Simulation summary

Au3CuSr2Sb4 [P-4m2] / r²SCAN+rVV10 / interband contribution to ε2 at 0.5 eV 34 / interband contribution to ε2 at 0.75 eV 21 / interband contribution to ε2 at 1 eV 12 / interband contribution to ε2 at 1.25 eV 7.8 / interband contribution to ε2 at 1.5 eV 6.8 / interband contribution to ε2 at 2 eV 18
TiAu3Te4 [P-43m] / r²SCAN+rVV10 / bulk modulus B0 27 GPa
Rh3Co2Ca2B4 [Fmmm] / r²SCAN / shortest Co–B distance 1.98 angstrom / shortest Rh–B distance 2.16 angstrom / shortest Ca–B distance 2.82 angstrom
Al4Ga5Zn [I4] / r²SCAN / ε′(633 nm) -48 / ε″(633 nm) 28
V2BeO6 [C2/c] / HSE06 / computed band gap 4.1 eV
Ga2Ba5As6 [Pbam] / r²SCAN+rVV10 / volume 31 Å³/atom
AlAg6F12 [R-3] / r²SCAN / ratio of bulk modulus to shear modulus 5.02 / P-wave velocity VP 3.86 km/s / transverse acoustic velocity 1.53 km/s / average speed of sound 1.74 km/s / Debye temperature 215 K / minimum lattice contribution to the thermal conductivity 0.67 W/mK
BiIn4Te2 [C2/m] / r²SCAN+rVV10 / CIELAB lightness 74 / redness (a*) 3 / b* (CIELAB color) -4 / CIE 1976 a,b chroma 5